Simulation summary

Ru2Si (Pnma), stoichiometric crystal by RPBE + transition-state theory with r2SCAN vibrations (remark: the same calculation in r2SCAN missed its lab check on diffusion in compounds; a lower path may exist) => Arrhenius activation energy at 300 °C of the net-transport (not tracer) diffusivity of Ru (along c) 3.02 eV, log10 of the net-transport (not tracer) diffusivity of Ru in cm²/s at 100 °C (along c) -41.9, log10 of the net-transport (not tracer) diffusivity of Ru in cm²/s at 300 °C (along c) -27.6, log10 of the net-transport (not tracer) diffusivity of Ru in cm²/s at 400 °C (along c) -23.7
gas-phase dissociative electron attachment e⁻ + SnEtCl → SnCl⁻ + C2H5 by r2SCAN-D4//ωB97X-D3(BJ) (remark: not checked against measurements) => thermochemical threshold energy at 0 K 0.49 eV
Cl-precovered Mo(110) (8.9 Cl per nm²) with adsorbed SiH<sub>4</sub>, 1.12 nm² surface supercell by RPBE//rev-vdW-DF2 (remark: the same calculation in rev-vdW-DF2 missed its lab check on clean surfaces; an adsorbed state may be short-lived; it may split as it lands; it binds differently on the clean surface) => change in adsorption energy from the clean surface (positive if weaker) 1.94 eV
diamond-cubic Ge, substitutional I atom by DFT-r2SCAN => Bader charge of the I atom (defect charge +2) -0.21 e, Bader charge of the I atom (defect charge +1) -0.20 e, Bader charge of the I atom (defect charge 0) -0.24 e
the gas-phase reaction HfEt(NMe2)3 → HfH(NMe2)3 + C2H4 by r2SCAN-D4//PBE0-D3(BJ) (remark: not checked against measurements) => activation enthalpy at 298 K (one step) 137.4 kJ/mol
gas-phase reaction CH3CHCCCH2 → CH3CCCCH + H2 by transition-state theory on PBE0-D3(BJ) with Lindemann falloff (remark: the same calculation in ωB97M-V missed its lab check on main-group rates) => log10 of the rate constant in s⁻¹ (300 °C, in 100 Pa of N2) -18.0
Si(111) with one Cl bonded to every outermost Si atom, etch step (*Si)3SiCl + Cl(g) → (*Si)2SiCl2 + *Si• (Cl• breaking the Si-Si back bond), surface unit cell of 1.15 nm² by HSE06-D3(BJ)//r2SCAN+rVV10 (remark: not checked against measurements; without the halogen atom's spin-orbit coupling) => adsorption energy before reaction (negative if bound) -0.18 eV, reaction energy (from the separated reactants to the product) -0.34 eV
SiH<sub>3</sub>N(CH<sub>3</sub>)<sub>2</sub> + SiCl<sub>2</sub> → CH<sub>3</sub>N(CH<sub>3</sub>)SiH<sub>2</sub>SiHCl<sub>2</sub> (insertion, gas phase) by transition-state theory with Eckart tunneling on PBE0-D3(BJ)//ωB97X-D3(BJ) (remark: the same calculation in ωB97M-V missed its lab check on rates; may be far slower at low pressure) => log10 of the rate constant in cm³ molecule⁻¹ s⁻¹ (100 °C, high-pressure limit) -16.7, log10 of the rate constant in cm³ molecule⁻¹ s⁻¹ (200 °C, high-pressure limit) -16.4, log10 of the rate constant in cm³ molecule⁻¹ s⁻¹ (300 °C, high-pressure limit) -16.2, log10 of the rate constant in cm³ molecule⁻¹ s⁻¹ (400 °C, high-pressure limit) -16.0